Within r2SCAN, wurtzite Al0.75Sc0.25N doped with 8.33% Ga on the cation sites ((0001) layer biaxially strained by +1%, one Al32Sc12Ga4N48 quasirandom cell, no configurational averaging) (remark: the same calculation in r2SCAN+rVV10 missed its lab check) is found to have a k_t² of 17.4 %.
dangling bond on a silicon atom with two Si and one O nearest neighbors, in the vicinity of the interface of the Si(001)/SiO2/HfO2 stack (0.6 Å into the Si from interface 1, the upper (001) face of Si against SiO2, total charge 0, reaction: Si-Cl + H2O → Si-OH + HCl) was studied in r2SCAN (remark: one path at one site in one model; the bonds that change differ from those named; only H's modes are counted, with one too many at the saddle; not checked against measurements), where its ΔZPE of the forward barrier for H equals -0.117 eV, its zero-point energy contribution to the forward reaction barrier for deuterium equals -0.083 eV, its zero-point energy correction to the reverse barrier for hydrogen equals 0.001 eV, its zero-point shift of the backward barrier, ²H equals 0.000 eV, its zero-point energy correction to the reaction energy, with hydrogen equals -0.118 eV and its ΔE_ZPE (reaction, D) equals -0.083 eV.